First-principles data

We ran DFT-LDA on Hf₃ZrO₈ in P4̄m2 (+1.6% biaxial strain in the (110) plane) and found that its E_strain is 7.387 meV/atom and its mean in-plane stress σ_∥ (positive = tensile) is 7.087 GPa. When S in P3₂21 (-1.5% uniaxial strain along [1-100]) is calculated with PBE+D3(BJ), the E_strain is 0.302 meV/atom and the uniaxial stress σ (positive in tension) is -0.133 GPa. When a 2D form of WMoS₄ (+1.5% uniaxial strain along a shortest lattice vector, other dimensions held) is calculated with DFT (PBEsol), the E_strain is 2.625 meV/atom and the uniaxial membrane stress (negative in compression) is 2.085 N/m. We ran MACE-MPA-0 (machine-learned potential) on Ta₂WCo₉ in R3m (+1.5% uniaxial strain along [0001], other dimensions held) and found that its E_strain is 3.399 meV/atom and its uniaxial stress σ (positive in tension) is 5.930 GPa. We ran SevenNet-0 (machine-learned potential) on In2AlGaO6 in Cm (-4.5% biaxial strain in the (100) plane, other dimensions held) and found that its E_strain is 57.63 meV/atom and its mean in-plane stress σ_∥ (positive = tensile) is -17.64 GPa. We ran PET-MAD-S 1.6+D3(BJ) (machine-learned potential) on Ge₅SiN₈ in R3̄m (+2.25% biaxial strain in the (11-20) plane, other dimensions held) and found that its E_strain is 18.18 meV/atom and its mean in-plane stress σ_∥ (positive = tensile) is 12.90 GPa. We ran DFT (PBEsol) on Zr₂WSiO₈ in R3m (+2.25% uniaxial strain along [0001], other dimensions held) and found that its E_strain is 5.463 meV/atom and its uniaxial stress σ (positive in tension) is 3.225 GPa. We ran PET-OMAD-S (machine-learned potential) on Ni₃Al₄ in C2/m (-2.4% biaxial strain in the (100) plane) and found that its E_strain is 8.418 meV/atom and its mean in-plane stress σ_∥ (positive = tensile) is -3.824 GPa.